DFT-PBEsol gives SrMgGa₄ (space group P6̄m2) a B_0 of 51 GPa.

MACE-MPA-0+D3(BJ) (machine-learned potential) predicts that NbSe2IBr (space group P-1) has a B_0 of 35 GPa.

PET-OMat-S (machine-learned potential) gives Sc₄CBiPb (space group Cmcm) a B_0 of 71 GPa.

PET-OMat-S (machine-learned potential) predicts that La₂Ni (space group C2/m) has a B_0 of 29 GPa.

SevenNet-0 (machine-learned potential) predicts that Mn₂NiAl₃ (space group P4/mmm) has a B_0 of 143 GPa.

MACE-MPA-0 (machine-learned potential) predicts that Cu2SiSeTe2 (space group Cmc21) has a B_0 of 48 GPa.

DFT-PBEsol predicts that Y₃GeTe₂ (space group C2/m) has a B_0 of 67 GPa.

DFT-PBEsol gives HgZn3STe3 (space group P3m1) a B_0 of 50 GPa.